Formula & Space group & System & Theory & Result \\
\hline
Ba5OSe4 & I4 & - & r2SCAN & ordinary refractive index 2.168; n (E ∥ c) 2.173 \\
wurtzite CdSe & - & Se 3d core level, reference: 2H-NbSe2, in space group 194 & r2SCAN & binding energy E$_{B}$ (E$_{VBM}$ = 0) 53.11 eV; core-level binding energy shift 0.01 eV; ΔBE (initial-state contribution) -0.66 eV; screening correction to the initial-state core-level shift 0.67 eV \\